Relaxed structures from a DFT study of Ru substituting for Rh at the coincidence interface of RhAl(110) with O-terminated α-quartz SiO2(0001)

They can include metastable forms and reference structures, such as a clean host or a free molecule. Learned potentials proposed many of the starting structures, and made any amorphous part.

A periodic cell (Al61O72Rh60RuSi30), relaxed in r2SCAN with the first 38 atoms held:
224
Lattice="0 8.4245 0 -14.8926 0 0 0.5693 0.2004 23.4122" pbc="T T T"
Al -10.177 3.389 0.026
Al -4.3 7.672 0.021
Rh -2.67 1.131 0.125
Al -13.15 7.569 0.123
Rh -14.691 1.071 0.217
Rh -8.863 1.084 0.192
Rh -11.723 1.167 0.22
Rh -5.828 1.233 0.186
Rh -11.788 5.259 0.218
Rh -14.634 5.407 0.199
Rh -8.808 5.444 0.193
Rh -5.75 5.397 0.224
Rh -2.781 5.425 0.198
Si -7.641 7.001 20.704
Si -2.621 7.114 20.727
Si -10.2 2.523 20.787
Si -0.187 2.791 20.788
Si -5.125 2.963 20.756
Si -12.622 6.789 20.821
O -1.437 8.027 21.31
O -3.936 3.695 21.536
O -11.61 2.44 21.59
O -14.025 6.661 21.62
O -8.972 6.839 21.62
O -6.437 7.47 21.654
O -1.427 2.673 21.831
O -6.325 2.757 21.832
O -9.073 2.814 21.922
O -14.063 3.468 21.922
O -3.625 6.866 21.979
O -11.574 7.216 22.04
Al -0.347 7.653 22.608
Al -12.498 3.417 22.828
Al -9.851 7.687 22.899
Al -3.614 3.521 23.243
Al -6.742 3.625 23.315
Al -0.682 3.595 23.274
Al -6.664 7.776 23.361
Al -1.286 1.24 2.146
Al -7.277 1.26 2.14
Al -4.257 1.269 2.086
Rh -2.769 3.339 2.112
Rh -14.69 3.364 2.13
Al -7.254 5.484 2.131
Al -1.295 5.471 2.119
Al -10.226 1.249 2.179
Al -13.201 1.26 2.175
Rh -11.706 3.346 2.187
Rh -8.718 3.374 2.159
Rh -5.757 3.371 2.158
Al -13.198 5.45 2.196
Al -10.231 5.478 2.17
Al -4.262 5.468 2.155
Rh -14.702 7.541 2.192
Rh -11.682 7.566 2.186
Rh -8.73 7.581 2.186
Rh -5.756 7.597 2.162
Rh -2.789 7.596 2.165
Al -13.199 3.36 4.222
Al -10.223 3.37 4.23
Al -7.233 3.375 4.231
Al -4.268 3.364 4.198
Al -1.281 3.364 4.185
Rh -2.777 5.463 4.244
Al -13.196 7.574 4.215
Al -7.255 7.587 4.223
Al -4.258 7.589 4.211
Al -1.298 7.571 4.225
Rh -14.688 1.254 4.258
Rh -11.703 1.263 4.294
Rh -8.731 1.285 4.281
Rh -5.757 1.269 4.26
Rh -2.78 1.275 4.251
Rh -14.694 5.469 4.275
Rh -11.706 5.478 4.285
Rh -8.725 5.476 4.274
Rh -5.755 5.49 4.266
Al -10.202 7.58 4.255
Rh -14.689 3.368 6.314
Rh -11.709 3.38 6.341
Rh -8.733 3.394 6.34
Rh -5.753 3.383 6.338
Rh -2.779 3.368 6.301
Rh -14.681 7.579 6.324
Rh -11.714 7.586 6.343
Rh -8.721 7.587 6.343
Rh -5.761 7.59 6.332
Rh -2.782 7.579 6.311
Al -13.192 1.26 6.38
Al -10.199 1.271 6.423
Al -7.249 1.27 6.411
Al -4.277 1.266 6.366
Al -1.287 1.255 6.353
Al -13.196 5.478 6.388
Al -10.213 5.481 6.394
Al -7.244 5.488 6.395
Al -4.266 5.477 6.368
Al -1.294 5.474 6.37
Rh -14.675 1.246 8.428
Rh -2.766 1.23 8.387
Rh -11.721 1.281 8.445
Al -1.286 3.345 8.38
Al -13.208 3.375 8.43
Al -7.266 3.365 8.441
Al -4.271 3.37 8.428
Rh -14.686 5.482 8.427
Rh -8.724 5.507 8.449
Rh -2.787 5.476 8.395
Al -10.228 7.606 8.443
Al -4.322 7.576 8.434
Al -1.237 7.588 8.43
Ru -8.72 1.267 8.481
Rh -5.732 1.262 8.462
Al -10.206 3.367 8.484
Rh -11.704 5.469 8.456
Rh -5.758 5.495 8.469
Al -13.207 7.577 8.477
Al -7.23 7.616 8.52
Rh 0.125 3.401 10.345
Rh -2.746 7.478 10.35
Rh -11.772 3.284 10.405
Rh -5.741 3.307 10.412
Rh -8.713 3.369 10.418
Rh -2.798 3.425 10.363
Rh -11.74 7.543 10.397
Rh -8.786 7.515 10.421
Rh 0.179 7.444 10.499
Rh -5.696 7.592 10.551
Al -13.292 1.23 10.71
Al -4.095 1.223 10.687
Al -10.237 1.317 10.669
Rh -1.356 1.253 10.675
Al -7.248 5.563 10.652
Al -13.206 5.449 10.763
Al -1.325 5.396 10.824
Al -10.203 5.453 10.762
Al -7.209 1.26 10.866
Al -4.255 5.507 10.87
O -9.846 0.32 12.112
O -12.64 4.488 12.183
O -7.084 4.646 12.184
O -13.395 1.489 12.435
O -4.093 1.415 12.538
O -10.376 5.671 12.504
O -7.575 1.446 12.601
Al -4.003 3.247 12.647
Al -1.774 7.461 12.561
O -4.586 5.084 12.68
O -1.438 5.643 12.699
O -5.469 7.6 12.797
O -0.202 7.996 13.012
Si -8.756 0.597 13.304
Si -11.484 4.82 13.3
Si -6.06 4.814 13.406
Si -4.51 0.178 13.523
Si -13.96 0.563 13.605
O -2.555 3.365 13.56
O -10.754 3.51 13.915
Si -1.636 4.597 13.946
O -8.156 7.646 13.915
O -5.451 3.332 13.986
O -2.998 7.819 13.983
O -12.747 8.112 14.239
O -9.526 1.307 14.541
O -0.236 4.016 14.495
O -12.219 5.551 14.541
O -6.78 5.519 14.657
O 0.243 1.405 14.801
O -4.934 0.937 14.897
Si -10.286 2.588 15.147
O -2.327 5.507 15.102
Si -7.718 6.77 15.179
Si -12.648 6.899 15.296
Si -5.356 2.418 15.384
Si -0.178 2.764 15.53
Si -2.788 6.991 15.468
O -11.602 2.205 16.01
O -6.803 2.413 16.032
O -9.067 6.34 15.974
O -14.092 6.732 16.011
O -4.221 6.965 16.142
O -1.629 2.566 16.207
O -9.258 3.304 16.186
O -4.231 3.066 16.337
O -6.789 7.547 16.254
O -11.551 7.206 16.433
O -1.645 7.685 16.358
O -14.005 3.128 16.672
Si -7.918 3.018 17.036
Si -10.092 6.971 17.065
Si -0.267 7.221 17.111
Si -5.453 7.346 17.131
Si -12.521 2.806 17.19
Si -2.849 2.924 17.188
O -7.401 4.411 17.647
O -9.6 8.414 17.587
O -11.936 4.186 17.779
O -5.151 0.32 17.874
O 0.272 8.493 17.948
O -2.546 4.303 17.975
O -0.54 5.989 18.111
O -5.564 6.146 18.193
O -2.985 1.734 18.264
O -8.11 1.984 18.256
O -12.595 1.721 18.381
O -10.19 6.008 18.367
Si -8.858 0.683 18.836
Si -6.462 4.97 18.838
Si -4.047 0.754 18.981
Si -11.107 4.843 18.993
Si -1.426 4.938 18.956
Si -13.617 0.682 19.056
O -5.542 3.788 19.42
O -0.461 3.773 19.543
O -3.301 7.838 19.456
O -7.824 8.07 19.496
O -10.196 3.738 19.715
O -12.717 7.944 19.713
O -9.9 1.146 19.993
O -7.356 5.555 20.036
O -12.137 5.433 20.109
O 0.431 1.425 20.218
O -4.716 1.479 20.24
O -2.106 5.676 20.204

A periodic cell (Al61O72Rh60RuSi30), relaxed in r2SCAN with the first 38 atoms held:
224
Lattice="0 8.4245 0 -14.8926 0 0 0.5693 0.2004 23.4122" pbc="T T T"
Al -10.177 3.389 0.026
Al -4.3 7.672 0.021
Rh -2.67 1.131 0.125
Al -13.15 7.569 0.123
Rh -14.691 1.071 0.217
Rh -8.863 1.084 0.192
Rh -11.723 1.167 0.22
Rh -5.828 1.233 0.186
Rh -11.788 5.259 0.218
Rh -14.634 5.407 0.199
Rh -8.808 5.444 0.193
Rh -5.75 5.397 0.224
Rh -2.781 5.425 0.198
Si -7.641 7.001 20.704
Si -2.621 7.114 20.727
Si -10.2 2.523 20.787
Si -0.187 2.791 20.788
Si -5.125 2.963 20.756
Si -12.622 6.789 20.821
O -1.437 8.027 21.31
O -3.936 3.695 21.536
O -11.61 2.44 21.59
O -14.025 6.661 21.62
O -8.972 6.839 21.62
O -6.437 7.47 21.654
O -1.427 2.673 21.831
O -6.325 2.757 21.832
O -9.073 2.814 21.922
O -14.063 3.468 21.922
O -3.625 6.866 21.979
O -11.574 7.216 22.04
Al -0.347 7.653 22.608
Al -12.498 3.417 22.828
Al -9.851 7.687 22.899
Al -3.614 3.521 23.243
Al -6.742 3.625 23.315
Al -0.682 3.595 23.274
Al -6.664 7.776 23.361
Al -1.287 1.24 2.146
Al -7.276 1.261 2.138
Al -4.254 1.269 2.084
Rh -2.768 3.34 2.111
Rh -14.691 3.365 2.13
Al -7.25 5.484 2.134
Al -1.296 5.47 2.12
Al -10.226 1.25 2.176
Al -13.203 1.26 2.172
Rh -11.707 3.347 2.186
Rh -8.717 3.376 2.16
Rh -5.757 3.372 2.158
Al -13.201 5.45 2.198
Al -10.231 5.478 2.169
Al -4.262 5.468 2.157
Rh -14.703 7.541 2.191
Rh -11.682 7.566 2.185
Rh -8.729 7.581 2.187
Rh -5.755 7.596 2.163
Rh -2.788 7.595 2.164
Rh -2.78 1.274 4.248
Al -13.201 3.362 4.22
Al -10.224 3.371 4.226
Al -7.229 3.377 4.23
Al -4.266 3.364 4.199
Al -1.281 3.363 4.186
Rh -2.777 5.462 4.246
Al -13.199 7.573 4.213
Al -7.252 7.586 4.222
Al -4.256 7.587 4.213
Al -1.299 7.57 4.227
Rh -14.688 1.254 4.256
Rh -11.706 1.263 4.287
Rh -8.73 1.285 4.282
Rh -5.755 1.269 4.255
Rh -14.698 5.469 4.28
Rh -11.705 5.479 4.285
Rh -8.725 5.478 4.279
Rh -5.751 5.49 4.273
Al -10.202 7.581 4.253
Rh -14.685 3.367 6.312
Rh -11.704 3.379 6.34
Rh -8.732 3.387 6.344
Rh -5.755 3.38 6.341
Rh -2.78 3.358 6.296
Rh -14.678 7.58 6.322
Rh -11.709 7.588 6.341
Rh -5.766 7.591 6.333
Rh -2.783 7.587 6.307
Al -13.192 1.261 6.375
Al -10.211 1.272 6.399
Al -7.234 1.271 6.391
Al -4.276 1.264 6.367
Al -1.287 1.255 6.356
Al -13.196 5.478 6.385
Al -10.214 5.482 6.392
Al -7.24 5.488 6.394
Al -4.249 5.476 6.397
Al -1.308 5.474 6.396
Rh -8.722 7.597 6.351
Rh -14.669 1.247 8.418
Rh -2.771 1.232 8.394
Rh -11.7 1.281 8.438
Al -13.207 3.373 8.426
Al -7.256 3.375 8.437
Al -4.256 3.381 8.438
Al -1.29 3.361 8.379
Rh -14.665 5.484 8.43
Rh -8.727 5.508 8.449
Ru -2.785 5.474 8.447
Al -10.237 7.594 8.441
Al -4.313 7.559 8.432
Al -1.245 7.574 8.43
Rh -8.722 1.269 8.456
Rh -5.745 1.259 8.457
Al -10.215 3.38 8.48
Rh -11.702 5.47 8.458
Rh -5.775 5.492 8.478
Al -13.207 7.581 8.47
Al -7.219 7.609 8.519
Rh 0.129 3.402 10.342
Rh -11.767 3.281 10.401
Rh -8.713 3.342 10.396
Rh -5.741 3.299 10.411
Rh -2.78 3.394 10.395
Rh -8.783 7.542 10.403
Rh -2.752 7.511 10.365
Rh -11.742 7.554 10.391
Rh 0.189 7.449 10.497
Rh -5.7 7.601 10.553
Al -13.299 1.239 10.718
Al -4.116 1.226 10.69
Rh -1.337 1.247 10.659
Al -10.252 1.316 10.693
Al -7.264 5.569 10.657
Al -13.203 5.447 10.758
Al -1.331 5.411 10.787
Al -10.187 5.466 10.761
Al -4.248 5.502 10.834
Al -7.187 1.262 10.909
O -9.838 0.319 12.124
O -12.637 4.487 12.177
O -7.101 4.659 12.189
O -13.378 1.481 12.446
O -4.107 1.416 12.541
O -10.372 5.668 12.501
O -7.571 1.451 12.634
Al -4.034 3.245 12.649
Al -1.763 7.472 12.562
O -4.595 5.08 12.654
O -1.442 5.651 12.672
O -5.471 7.594 12.803
O -0.193 7.99 13.033
Si -8.757 0.596 13.322
Si -11.481 4.818 13.296
Si -6.064 4.827 13.399
Si -4.513 0.176 13.526
O -2.552 3.366 13.507
Si -13.95 0.561 13.616
O -10.75 3.507 13.911
Si -1.64 4.599 13.915
O -8.158 7.644 13.926
O -5.454 3.342 13.986
O -2.997 7.823 13.982
O -12.738 8.112 14.253
O -0.244 4.017 14.474
O -12.215 5.548 14.538
O -9.536 1.302 14.557
O -6.772 5.524 14.662
O 0.253 1.411 14.808
O -4.939 0.94 14.898
O -2.341 5.498 15.074
Si -10.293 2.59 15.15
Si -7.715 6.768 15.188
Si -12.643 6.892 15.3
Si -5.362 2.421 15.383
Si -0.181 2.774 15.521
Si -2.789 6.983 15.46
O -11.615 2.215 16.007
O -6.81 2.416 16.028
O -9.062 6.333 15.983
O -14.087 6.722 16.015
O -4.221 6.962 16.139
O -1.637 2.573 16.189
O -9.266 3.306 16.191
O -4.237 3.069 16.335
O -6.787 7.548 16.26
O -11.548 7.195 16.44
O -1.642 7.667 16.351
O -14.015 3.149 16.667
Si -7.922 3.02 17.037
Si -10.089 6.966 17.071
Si -0.264 7.214 17.11
Si -5.449 7.345 17.132
Si -12.533 2.815 17.188
Si -2.851 2.926 17.181
O -7.401 4.412 17.647
O -9.6 8.412 17.588
O -11.941 4.19 17.782
O -5.146 0.319 17.872
O 0.267 8.489 17.947
O -2.545 4.304 17.97
O -0.537 5.986 18.115
O -5.56 6.144 18.195
O -2.981 1.736 18.256
O -8.111 1.984 18.255
O -12.609 1.725 18.375
O -10.187 6.006 18.375
Si -8.858 0.683 18.837
Si -6.462 4.97 18.837
Si -4.042 0.756 18.979
Si -11.109 4.842 18.995
Si -1.428 4.937 18.956
Si -13.622 0.68 19.054
O -5.542 3.787 19.42
O -0.463 3.771 19.542
O -3.297 7.84 19.455
O -7.824 8.072 19.496
O -10.197 3.736 19.714
O -12.718 7.944 19.712
O -9.901 1.146 19.993
O -7.356 5.556 20.035
O -12.138 5.431 20.112
O 0.429 1.424 20.218
O -4.712 1.481 20.237
O -2.109 5.675 20.202

A periodic cell (Al61O72Rh60RuSi30, net moment 2.5 μB), relaxed in r2SCAN with the first 38 atoms held:
224
Lattice="0 8.4245 0 -14.8926 0 0 0.5693 0.2004 23.4122" pbc="T T T"
Al -10.177 3.389 0.026
Al -4.3 7.672 0.021
Rh -2.67 1.131 0.125
Al -13.15 7.569 0.123
Rh -14.691 1.071 0.217
Rh -8.863 1.084 0.192
Rh -11.723 1.167 0.22
Rh -5.828 1.233 0.186
Rh -11.788 5.259 0.218
Rh -14.634 5.407 0.199
Rh -8.808 5.444 0.193
Rh -5.75 5.397 0.224
Rh -2.781 5.425 0.198
Si -7.641 7.001 20.704
Si -2.621 7.114 20.727
Si -10.2 2.523 20.787
Si -0.187 2.791 20.788
Si -5.125 2.963 20.756
Si -12.622 6.789 20.821
O -1.437 8.027 21.31
O -3.936 3.695 21.536
O -11.61 2.44 21.59
O -14.025 6.661 21.62
O -8.972 6.839 21.62
O -6.437 7.47 21.654
O -1.427 2.673 21.831
O -6.325 2.757 21.832
O -9.073 2.814 21.922
O -14.063 3.468 21.922
O -3.625 6.866 21.979
O -11.574 7.216 22.04
Al -0.347 7.653 22.608
Al -12.498 3.417 22.828
Al -9.851 7.687 22.899
Al -3.614 3.521 23.243
Al -6.742 3.625 23.315
Al -0.682 3.595 23.274
Al -6.664 7.776 23.361
Al -1.285 1.244 2.145
Al -7.275 1.264 2.135
Al -4.252 1.273 2.083
Rh -2.766 3.345 2.115
Rh -14.69 3.368 2.132
Al -7.251 5.487 2.13
Al -1.294 5.475 2.119
Al -13.203 1.264 2.171
Al -10.225 1.253 2.175
Rh -11.706 3.35 2.186
Rh -8.716 3.379 2.159
Rh -5.754 3.375 2.157
Al -13.198 5.454 2.195
Al -10.23 5.482 2.168
Al -4.259 5.472 2.155
Rh -14.701 7.545 2.194
Rh -11.681 7.569 2.185
Rh -8.728 7.584 2.187
Rh -5.753 7.6 2.162
Rh -2.786 7.599 2.167
Al -13.198 3.367 4.22
Al -10.222 3.376 4.224
Al -7.23 3.381 4.224
Al -4.262 3.37 4.197
Al -1.278 3.369 4.187
Al -13.194 7.579 4.213
Al -7.251 7.592 4.22
Al -4.254 7.594 4.21
Al -1.295 7.577 4.227
Rh -14.686 1.261 4.26
Rh -11.703 1.268 4.286
Rh -8.728 1.29 4.279
Rh -5.753 1.275 4.253
Rh -2.776 1.281 4.253
Rh -14.692 5.474 4.279
Rh -11.703 5.484 4.285
Rh -8.722 5.483 4.277
Rh -5.753 5.496 4.267
Rh -2.773 5.47 4.25
Al -10.2 7.585 4.252
Rh -14.683 3.374 6.32
Rh -11.7 3.386 6.339
Rh -8.727 3.394 6.342
Rh -5.754 3.389 6.335
Rh -2.777 3.373 6.309
Rh -14.675 7.589 6.328
Rh -11.706 7.595 6.342
Rh -8.717 7.603 6.35
Rh -5.759 7.599 6.333
Rh -2.78 7.591 6.316
Al -13.183 1.267 6.371
Al -10.206 1.279 6.395
Al -7.236 1.277 6.384
Al -4.276 1.273 6.357
Al -1.281 1.264 6.358
Al -13.192 5.486 6.388
Al -10.211 5.488 6.39
Al -7.237 5.496 6.393
Al -4.262 5.487 6.368
Al -1.289 5.482 6.373
Rh -2.774 1.238 8.395
Rh -14.654 1.252 8.438
Rh -11.694 1.288 8.433
Rh -5.748 1.269 8.449
Al -13.193 3.385 8.424
Al -7.252 3.386 8.437
Al -4.281 3.382 8.419
Al -1.274 3.367 8.384
Rh -14.677 5.496 8.438
Rh -8.718 5.514 8.444
Rh -2.781 5.488 8.398
Al -10.229 7.601 8.44
Al -4.319 7.582 8.443
Al -1.235 7.584 8.423
Rh -8.718 1.276 8.453
Al -10.207 3.389 8.476
Rh -11.7 5.48 8.455
Rh -5.751 5.504 8.471
Al -13.194 7.585 8.48
Al -7.216 7.614 8.518
Rh -11.753 3.297 10.397
Rh -5.747 3.316 10.411
Rh -8.709 3.352 10.394
Rh -2.813 3.406 10.352
Rh 0.158 3.393 10.352
Rh -8.774 7.544 10.403
Rh -2.733 7.524 10.366
Rh -11.724 7.56 10.397
Rh 0.188 7.479 10.505
Ru -1.338 1.287 10.63
Rh -5.699 7.601 10.553
Al -13.217 1.246 10.743
Al -4.179 1.237 10.705
Al -10.238 1.328 10.696
Al -7.259 5.574 10.664
Al -1.328 5.393 10.813
Al -13.184 5.473 10.761
Al -10.174 5.473 10.779
Al -7.189 1.272 10.912
Al -4.243 5.522 10.88
O -9.835 0.315 12.122
O -12.644 4.493 12.179
O -7.065 4.646 12.183
O -13.362 1.5 12.468
O -10.373 5.659 12.521
O -7.571 1.448 12.64
O -4.089 1.411 12.557
Al -3.975 3.249 12.647
Al -1.813 7.404 12.589
O -4.569 5.091 12.692
O -1.408 5.62 12.715
O -5.474 7.6 12.81
O -0.262 8.079 12.935
Si -8.753 0.585 13.322
Si -11.485 4.799 13.302
Si -6.045 4.811 13.41
Si -4.515 0.176 13.539
Si -13.974 0.558 13.598
O -2.552 3.353 13.601
O -10.756 3.48 13.902
O -8.152 7.631 13.921
O -5.44 3.329 13.987
Si -1.619 4.578 13.968
O -3.007 7.799 14.005
O -12.799 8.041 14.199
O -0.221 3.988 14.508
O -9.534 1.282 14.561
O -12.217 5.507 14.56
O -6.775 5.508 14.662
O 0.246 1.374 14.822
O -4.931 0.932 14.915
Si -10.289 2.575 15.147
O -2.299 5.505 15.117
Si -7.714 6.756 15.185
Si -12.66 6.864 15.292
Si -5.352 2.42 15.386
Si -0.176 2.738 15.547
Si -2.786 6.98 15.492
O -11.607 2.2 16.011
O -6.802 2.419 16.03
O -9.066 6.333 15.979
O -14.097 6.705 16.023
O -1.63 2.549 16.217
O -9.261 3.3 16.18
O -4.218 6.945 16.163
O -4.231 3.067 16.344
O -6.786 7.538 16.258
O -11.552 7.212 16.408
O -1.643 7.684 16.373
O -14.009 3.105 16.692
Si -7.921 3.017 17.034
Si -10.1 6.971 17.058
Si -0.262 7.218 17.122
Si -5.455 7.34 17.141
Si -12.518 2.8 17.197
Si -2.849 2.922 17.194
O -9.61 8.413 17.585
O -7.409 4.41 17.651
O -11.94 4.185 17.778
O -5.152 0.317 17.878
O 0.287 8.496 17.941
O -2.54 4.304 17.972
O -0.537 5.997 18.132
O -8.113 1.979 18.25
O -5.571 6.144 18.207
O -2.988 1.738 18.274
O -12.579 1.72 18.394
O -10.204 6.011 18.362
Si -8.861 0.679 18.834
Si -6.47 4.965 18.843
Si -4.049 0.752 18.986
Si -11.112 4.842 18.993
Si -1.427 4.938 18.963
Si -13.61 0.684 19.059
O -5.546 3.783 19.419
O -0.46 3.773 19.544
O -3.3 7.836 19.456
O -7.828 8.065 19.491
O -10.197 3.738 19.714
O -12.713 7.942 19.713
O -9.899 1.146 19.993
O -7.362 5.551 20.043
O -12.14 5.43 20.11
O 0.431 1.425 20.215
O -4.719 1.476 20.245
O -2.112 5.671 20.209
